Within DFT (r2SCAN), the recoil ejection of AlH from the surface of H/Al(111) at a coverage of 7.3 atoms/nm² (Al at z_top − 1.58 Å (z_top = highest atom), AlH kicked as one unit along the outward normal, bonded to the surface via 2 Al-Al and 3 Al-H, A = 0.83 nm², T = 0 K) is found to have an average Bader charge on the bonded H neighbours prior to recoil of -0.82 e.